DFT results

| Compound | Symmetry | Case | Method | Remark | Energy of the lowest plasmon for the best-conducting or the mean polarisation [eV] |
|---|---|---|---|---|---|
| rhombohedral SrNiCuGe | R3m | wavelength: 633, thickness: 10 | PBEsol, for the best-conducting or the mean polarisation | - | 12.18 |
| tetragonal ThGa<sub>2</sub> | I4<sub>1</sub>/amd | - | r2SCAN+rVV10, for the best-conducting or the mean polarisation | above a zero of ε1 at 0.15 eV that is too damped to count | 14.35 |
| Sc2Zr2Pt3Cu | Pn-3m | - | r2SCAN, for the best-conducting or the mean polarisation | above a zero of ε1 at 2.61 eV that is too damped to count | 13.18 |
| trigonal TaTeS | P3m1 | - | r2SCAN+rVV10, for the best-conducting or the mean polarisation | - | 20.15 |
| tetragonal HfNi<sub>2</sub>Si<sub>2</sub> | I4/mmm | - | r2SCAN, for the best-conducting or the mean polarisation | above a zero of ε1 at 1.93 eV that is too damped to count | 18.83 |
| hexagonal Mg<sub>5</sub>B | P6/mmm | wavelength: 250, thickness: 10 | PBE, for the best-conducting or the mean polarisation | - | 11.16 |
| 1T-LiTiS<sub>2</sub> | - | - | r2SCAN+rVV10, for the best-conducting or the mean polarisation | - | 1.53 |
| Y2MgGe2 | P4/mbm | wavelength: 633, thickness: 10 | PBE, for the best-conducting or the mean polarisation | - | 14.02 |
| MgZrPt | F-43m | wavelength: 633, thickness: 10 | PBEsol, for the best-conducting or the mean polarisation | - | 13.33 |
| tetragonal ThSbN | I4/mmm | - | r2SCAN+rVV10, for the best-conducting or the mean polarisation | - | 10.97 |
| Y3Pd2Pt4In3 | I4/mmm | - | r2SCAN, for the best-conducting or the mean polarisation | above a zero of ε1 at 2.62 eV that is too damped to count | 12.22 |
| BiPdTe | P213 | - | r2SCAN, for the best-conducting or the mean polarisation | - | 17.08 |
| tetragonal Sc<sub>2</sub>SbO<sub>2</sub> | I4/mmm | - | r2SCAN+rVV10, for the best-conducting or the mean polarisation | - | 1.98 |
| orthorhombic CaPdIn | Pnma | - | r2SCAN, for the best-conducting or the mean polarisation | - | 10.87 |
| tetragonal HfAu<sub>2</sub> | I4/mmm | - | r2SCAN, for the best-conducting or the mean polarisation | - | 11.03 |
| tetragonal K<sub>2</sub>BaMgPt | P4/nmm | - | r2SCAN, for the best-conducting or the mean polarisation | - | 6.12 |